Within HSE06 hybrid DFT, thulium-doped ZrO2, monoclinic P21/c polymorph, 6.25% cation-site substitution, 1.56% of O sites vacant as compensation (relaxed lattice parameters and positions (zero stress), one Zr30Tm2O63 SQS, no configurational averaging) (remark: not checked against measurements) is found to have a tr(ε∞)/3 of 4.44. Within HSE06 hybrid DFT, cation-codoped polar orthorhombic Hf0.5Zr0.5O2 containing Mg (3.12% of cation sites) and Ta (6.25% of cation sites) (relaxed lattice parameters and positions (zero stress), one Zr15Hf14Ta2MgO64 SQS, no configurational averaging) (remark: not checked against measurements) is found to have a tr(ε∞)/3 of 4.56. Within HSE06 hybrid DFT, cation-codoped polar orthorhombic ZrO2 containing Ba (3.12% of cation sites) and W (3.12% of cation sites) (relaxed lattice parameters and positions (zero stress), one Zr30BaWO64 SQS, no configurational averaging) (remark: not checked against measurements) is found to have a tr(ε∞)/3 of 4.66. Tb-doped tetragonal (P42/nmc) Hf0.5Zr0.5O2 with Tb on 18.8% of cation sites and compensating vacancies on 4.69% of O sites (relaxed lattice parameters and positions (zero stress), one Hf13Zr13Tb6O61 SQS, no configurational averaging) was studied in r2SCAN meta-GGA (remark: not checked against measurements; the tetragonal cell is distorted, and is tetragonal only on average; nearer to cubic than to tetragonal), where its tr(ε∞)/3 equals 4.73. Within r2SCAN+rVV10, non-centrosymmetric orthorhombic Pca21 ZrO2 co-substituted with N on 3.12% of the anion positions and Cl on 3.12% of the anion positions (Zr32O60N2Cl2 periodic cell, no epitaxial constraint, relaxed lattice) (remark: not checked against measurements) is found to have a tr(ε∞)/3 of 5.22. cation-codoped polar orthorhombic HfO2 containing Ca (6.25% of cation sites) and Ta (12.5% of cation sites) (relaxed lattice parameters and positions (zero stress), one Hf26Ta4Ca2O64 SQS, no configurational averaging) was studied in r2SCAN meta-GGA (remark: not checked against measurements; the atoms moved further after the cell was relaxed, which leaves some stress), where its tr(ε∞)/3 equals 4.76. Ca-doped polar orthorhombic Hf0.25Zr0.75O2 (Pca2₁) with Ca on 6.25% of cation sites and charge-compensating vacancies on 3.12% of O sites (relaxed lattice parameters and positions (zero stress), one Zr23Hf7Ca2O62 SQS, no configurational averaging) was studied in DFT (PBEsol) (remark: not checked against measurements), where its tr(ε∞)/3 equals 5.27. tetragonal (P42/nmc) HfO2 with Si on 3.12% of the cation sites and Ce on 3.12% of the cation sites (stress-free, one quasi-random Hf30SiCeO64 cell) was studied in r2SCAN+rVV10 (remark: not checked against measurements; the tetragonal cell is distorted, and is tetragonal only on average), where its tr(ε∞)/3 equals 4.75. Within DFT (PBEsol), monoclinic (P21/c) HfO2 with Ca on 3.12% of the cation sites and Ta on 6.25% of the cation sites (stress-free, one quasi-random Hf29Ta2CaO64 cell) (remark: not checked against measurements) is found to have a tr(ε∞)/3 of 4.99. Within r2SCAN meta-GGA, HfO2 with the monoclinic P21/c structure and dual cation substitution by Ba (3.12%) and Mo (3.12%) (relaxed lattice parameters and positions (zero stress), one Hf30BaMoO64 SQS, no configurational averaging) (remark: not checked against measurements) is found to have a tr(ε∞)/3 of 4.71. gadolinium-doped Hf0.75Zr0.25O2, monoclinic P21/c polymorph, 12.5% cation-site substitution, 3.12% of O sites vacant as compensation (relaxed lattice parameters and positions (zero stress), one Hf21Zr7Gd4O62 SQS, no configurational averaging) was studied in DFT (PBEsol) (remark: not checked against measurements), where its tr(ε∞)/3 equals 4.92. Within DFT (PBEsol), monoclinic (P21/c) ZrO2 with Mg on 6.25% of the cation sites and Nb on 12.5% of the cation sites (stress-free, one quasi-random Zr26Nb4Mg2O64 cell) (remark: not checked against measurements) is found to have a tr(ε∞)/3 of 5.41. Within r2SCAN+rVV10, tetragonal (P42/nmc) ZrO2 with La on 9.38% of the cation sites and V on 9.38% of the cation sites (stress-free, one quasi-random Zr26La3V3O64 cell) (remark: not checked against measurements; the tetragonal cell is distorted, and is tetragonal only on average) is found to have a tr(ε∞)/3 of 5.17. yttrium-doped Hf0.75Zr0.25O2, monoclinic P21/c polymorph, 12.5% cation-site substitution, 3.12% of O sites vacant as compensation (relaxed lattice parameters and positions (zero stress), one Hf21Zr7Y4O62 SQS, no configurational averaging) was studied in DFT-LDA (remark: not checked against measurements), where its tr(ε∞)/3 equals 4.90. Within r2SCAN meta-GGA, cation-codoped polar orthorhombic Hf0.5Zr0.5O2 containing Sc (12.5% of cation sites) and W (6.25% of cation sites) (relaxed lattice parameters and positions (zero stress), one Hf13Zr13Sc4W2O64 SQS, no configurational averaging) (remark: not checked against measurements) is found to have a tr(ε∞)/3 of 4.96. Within r2SCAN+rVV10, Hf0.5Zr0.5O2 in the tetragonal P42/nmc phase with 9.38% scandium and 9.38% vanadium substitution on the cation sublattice (relaxed lattice parameters and positions (zero stress), one Hf13Zr13Sc3V3O64 SQS, no configurational averaging) (remark: not checked against measurements; the tetragonal cell is distorted, and is tetragonal only on average) is found to have a tr(ε∞)/3 of 5.08. Within DFT (PBEsol), cation-codoped polar orthorhombic Hf0.5Zr0.5O2 containing La (6.25% of cation sites) and W (3.12% of cation sites) (relaxed lattice parameters and positions (zero stress), one Zr15Hf14La2WO64 SQS, no configurational averaging) (remark: not checked against measurements) is found to have a tr(ε∞)/3 of 5.39. monoclinic (P21/c) Hf0.5Zr0.5O2 with Se on 1.56% of the anion sites (stress-free, one quasi-random Hf16Zr16O63Se cell) was studied in r2SCAN meta-GGA (remark: not checked against measurements), where its tr(ε∞)/3 equals 4.86. Within r2SCAN+rVV10, the monoclinic P21/c phase of HfO2 with 3.12% of the O atoms removed for charge compensation and 12.5% of the cations replaced by Y, layer by layer, in adjacent cation planes normal to the b axis of the ferroelectric phase (Hf28Y4O62 periodic cell, no epitaxial constraint, relaxed lattice) (remark: not checked against measurements) is found to have a tr(ε∞)/3 of 4.46. Within r2SCAN meta-GGA, Sc-doped tetragonal (P42/nmc) HfO2 with Sc on 12.5% of cation sites and compensating vacancies on 3.12% of O sites (εxx = εyy = 0% referred to the polar phase's (001) plane, this phase's own lowest-energy orientation, one SQS realization, Hf28Sc4O62) (remark: not checked against measurements; the tetragonal cell is distorted, and is tetragonal only on average) is found to have a tr(ε∞)/3 of 4.63. cation-codoped polar orthorhombic Hf0.5Zr0.5O2 containing Sr (3.12% of cation sites) and Ta (6.25% of cation sites) (relaxed lattice parameters and positions (zero stress), one Zr15Hf14Ta2SrO64 SQS, no configurational averaging) was studied in r2SCAN meta-GGA (remark: not checked against measurements), where its tr(ε∞)/3 equals 4.90. Within DFT (PBEsol), monoclinic HfO2 (P21/c) in which lanthanum takes 6.25% of the metal sites by successively filling neighboring metal planes normal to the polar phase's c axis and is compensated by vacancies at 1.56% of the oxygen positions (Hf30La2O63 periodic cell, no epitaxial constraint, relaxed lattice) (remark: not checked against measurements) is found to have a tr(ε∞)/3 of 4.94. Within r2SCAN meta-GGA, polar orthorhombic (Pca21) Hf0.25Zr0.75O2 with Ti on 3.12% of the cation sites (stress-free, one quasi-random Zr24Hf7TiO64 cell) (remark: not checked against measurements) is found to have a tr(ε∞)/3 of 5.02. the monoclinic P21/c phase of HfO2 with 3.12% of the O atoms removed for charge compensation and 12.5% of the cations replaced by La, layer by layer, in adjacent cation planes normal to the b axis of the ferroelectric phase (Hf28La4O62 periodic cell, no epitaxial constraint, relaxed lattice) was studied in DFT-LDA (remark: not checked against measurements), where its tr(ε∞)/3 equals 4.96. Within r2SCAN meta-GGA, Ba-doped tetragonal (P42/nmc) Hf0.75Zr0.25O2 with Ba on 6.25% of cation sites and compensating vacancies on 3.12% of O sites (relaxed lattice parameters and positions (zero stress), one Hf23Zr7Ba2O62 SQS, no configurational averaging) (remark: not checked against measurements; the tetragonal cell is distorted, and is tetragonal only on average) is found to have a tr(ε∞)/3 of 4.71. Pca21-phase HfO2 doped with 12.5% Y and 6.25% Ge (cation-site basis) and containing 3.12% compensating O vacancies (O-site basis) (relaxed lattice parameters and positions (zero stress), one Hf26Y4Ge2O62 SQS, no configurational averaging) was studied in DFT (PBEsol) (remark: not checked against measurements), where its tr(ε∞)/3 equals 4.94. Within HSE06 hybrid DFT, P42/nmc Hf0.5Zr0.5O2 containing 6.25 cation% Gd, 3.12 cation% Ge and compensating vacancies on 1.56% of O sites (relaxed lattice parameters and positions (zero stress), one Zr15Hf14Gd2GeO63 SQS, no configurational averaging) (remark: not checked against measurements) is found to have a tr(ε∞)/3 of 4.53. Within r2SCAN meta-GGA, C-substituted o-ZrO2 (Pca2₁, polar) with C on 3.12% of anion sites and compensating vacancies on 3.12% of O sites (Zr32C2O60 periodic cell, no epitaxial constraint, relaxed lattice) (remark: not checked against measurements) is found to have a tr(ε∞)/3 of 5.30. Within HSE06 hybrid DFT, cation-codoped polar orthorhombic HfO2 containing Sc (6.25% of cation sites) and Mo (3.12% of cation sites) (relaxed lattice parameters and positions (zero stress), one Hf29Sc2MoO64 SQS, no configurational averaging) (remark: not checked against measurements) is found to have a tr(ε∞)/3 of 4.50. Within DFT-LDA, ZrO2 with the monoclinic P21/c structure and dual cation substitution by Sc (12.5%) and Mo (6.25%) (relaxed lattice parameters and positions (zero stress), one Zr26Sc4Mo2O64 SQS, no configurational averaging) (remark: not checked against measurements) is found to have a tr(ε∞)/3 of 5.57. polar orthorhombic (Pca21) Hf0.5Zr0.5O2 with C on 3.12% of the anion sites and compensating vacancies on 3.12% of the O sites (stress-free, one quasi-random Hf16Zr16C2O60 cell) was studied in DFT-LDA (remark: not checked against measurements), where its tr(ε∞)/3 equals 5.63. P42/nmc HfO2 containing 3.12 cation% Al, 3.12 cation% Y and compensating vacancies on 1.56% of O sites (relaxed lattice parameters and positions (zero stress), one Hf30AlYO63 SQS, no configurational averaging) was studied in r2SCAN meta-GGA (remark: not checked against measurements; the tetragonal cell is distorted, and is tetragonal only on average), where its tr(ε∞)/3 equals 4.60.